Task: estimate the r2SCAN result for a neutral Ni vacancy defect (site 1 of 3) in Ni<sub>3</sub>Au<sub>3</sub>InSn<sub>5</sub> in No. 156 (supercell of 36 atoms).
Answer: electronic density of states near the Fermi level (within about 0.4 eV) 0.431 states/eV per atom

Q: What does optPBE-vdW give for S replacing Se (site 1 of 3) in Sn<sub>5</sub>TeSe<sub>5</sub> in No. 2 (1 out of 15) (remark: doubtful: it includes the strain energy of another functional's geometry)?
A: The substitutional energy is -0.1 eV.

Q: What does r2SCAN+SOC give for the Ru<sub>3</sub>Rh(1 0 0) surface in No. 44 (5.4 Å thick)?
A: The electronic density of states near the Fermi level (within about 0.2 eV) is 1.446 states/eV per atom.

Task: estimate the PBEsol result for Hf<sub>2</sub>Fe<sub>2</sub>Ir<sub>4</sub>Co<sub>3</sub>NiGa<sub>4</sub> in No. 42.
Answer: net spin moment 0.4 Bohr magnetons per atom

Task: estimate the PBEsol result for TaMoSi in P-62m.
Answer: formation enthalpy -0.6 eV/atom

Task: estimate the r2SCAN result for a neutral Pd-on-Al antisite in PtPdAgAl in No. 99 (32-atom host supercell, chemical potentials taken from the elemental phases).
Answer: energy of formation 2.2 eV

Task: estimate the rVV10 result for a sheet of VSe2 in P63/mmc (2 layers).
Answer: net spin moment 0.3 Bohr magnetons per atom

Q: What does r2SCAN give for the AuAg<sub>3</sub>(0 1 0) surface in No. 12 (5.7 Å thick)?
A: The WF is 4.2 eV.

Task: estimate the HSE06+D3(BJ) result for a neutral Cu vacancy defect in Cu<sub>2</sub>TeBr<sub>6</sub> in No. 148 (36-atom host supercell, chemical potentials taken from the elemental phases) (remark: doubtful: it includes the strain energy of another functional's geometry).
Answer: energy of formation 0.9 eV

Q: What does r2SCAN give for Mg<sub>6</sub>Sn<sub>5</sub>Bi in No. 12?
A: The unit-cell parameter a is 9.671 Å, the cell parameter along the b axis is 14.75 Å and the lattice constant c is 4.598 Å.

Task: estimate the PBEsol result for Al replacing Si in ZrCoSi in No. 129 (1 out of 8).
Answer: substitutional energy 1.6 eV

Q: What does r2SCAN give for NbVMoSi in Ama2?
A: The density is 7.603 g/cm^3, the ⟨d<sub>NN</sub>⟩ is 2.502 Å, the unit-cell parameter a is 4.950 Å, the cell parameter along the b axis is 6.879 Å, the lattice constant c is 6.873 Å and the mean bond length at the V site for 14-fold coordination is 2.840 Å.